Computed values

[PBE] Hf3Pd2Si3 (Cmcm, No. 63): density ρ = 10.37 g/cm3, decomposition energy (negative if stable) = 34 meV atom⁻¹, cohesive energy (E_coh) = 5.92 eV per atom, DOS at the Fermi level = 0.37 per eV per atom
[r2SCAN] CrThSe3 (Pnma): density ρ = 7.26 g/cm3, decomposition energy (negative if stable) = 3 meV atom⁻¹, cohesive energy (E_coh) = 4.92 eV per atom
[r2SCAN] HfAuAl (F-43m): density ρ = 10.95 g/cm3, decomposition energy (negative if stable) = 20 meV atom⁻¹, cohesive energy (E_coh) = 5.06 eV per atom
[r2SCAN] KOs2B2 (I4/mmm, No. 139): density ρ = 7.90 g/cm3, decomposition energy (negative if stable) = 210 meV atom⁻¹, cohesive energy (E_coh) = 5.89 eV per atom, DOS at the Fermi level = 0.47 per eV per atom
[PBEsol] Li7Rh7B4 (Cmmm, No. 65): density ρ = 6.18 g/cm3, DOS at the Fermi level = 0.33 per eV per atom
[r²SCAN+rVV10] AgAu2I3 (C2/m, No. 12): density ρ = 7.73 g/cm3, decomposition energy (negative if stable) = 6 meV atom⁻¹, cohesive energy (E_coh) = 2.64 eV per atom
[r2SCAN] Mn6P2Se3 (R3m, No. 160): density ρ = 5.20 g/cm3, decomposition energy (negative if stable) = 28 meV atom⁻¹, cohesive energy (E_coh) = 3.80 eV per atom
[r²SCAN+rVV10] Eu2TaO2N2 (I4/mmm, No. 139): density ρ = 9.13 g/cm3, decomposition energy (negative if stable) = 31 meV atom⁻¹, cohesive energy (E_coh) = 6.43 eV per atom, DOS at the Fermi level = 1.04 per eV per atom
[r2SCAN] LaMnGa (P4/nmm, No. 129): density ρ = 6.17 g/cm3, cohesive energy (E_coh) = 3.80 eV per atom, DOS at the Fermi level = 0.417 per eV per atom
[PBE] Lu3BiN (Pm-3m, No. 221): density ρ = 11.76 g/cm3, decomposition energy (negative if stable) = 208 meV atom⁻¹, cohesive energy (E_coh) = 4.86 eV per atom, DOS at the Fermi level = 0.98 per eV per atom
[PBE] NbSiO4 (I41/amd, No. 141): density ρ = 4.69 g/cm3, decomposition energy (negative if stable) = 153 meV atom⁻¹, cohesive energy (E_coh) = 6.51 eV per atom
[r2SCAN] Sm2O3 (C2/m): density ρ = 7.72 g/cm3, decomposition energy (negative if stable) = 14 meV atom⁻¹; vs experiment: density = 7.68 g/cm³ (monoclinic)